[r2SCAN+rVV10] (010)-oriented monoclinic indium manganese zirconium sulfide In2MnZr2S6 surface (C2/m), d_slab = 16.3 Å (remark: not the ground state): valence band maximum below the vacuum level = 5.16 eV
[HSE12] LaIrSn3, (100) film, about 10 Å thick (on the ordered crystal's own axes): average DOS within approximately ±0.2 eV of the Fermi level = 0.350 states/eV per atom
[PBE0] monoclinic Al2Ca2SiGeO8F2 (C2): bulk modulus = 129 GPa
[HSE06] YPdAs (P31m), Ge substituting for As (next to 3 Pd and 6 Y), 1 in 9: calculated highest occupied to lowest unoccupied eigenvalue gap = 0.000 eV
[PBEsol] tetragonal Y2CoAg intermetallic (P4/mmm), (110) facet, d_slab = 9.5 Å: magnetic moment per atom = 0.00 Bohr magnetons per atom
[PBEsol] Co2PtNi2, (001) film, about 8 Å thick ({110} on the underlying tetragonal axes), with Pd for the outermost Co: average DOS within approximately ±0.2 eV of the Fermi level = 1.128 states/eV per atom, spin polarization near E_F = -55.58 %, maximum site-projected spin moment = 1.850 Bohr magnetons
[rVV10] monoclinic manganese niobium sulfide MnNb2S6 (C2/m), 2D sheet, 1L nanosheet (remark: not the ground state): work function Φ = 5.93 eV
[HSE06] Ba5Bi2O2 (C2/m): calculated minimum direct band gap = 1.460 eV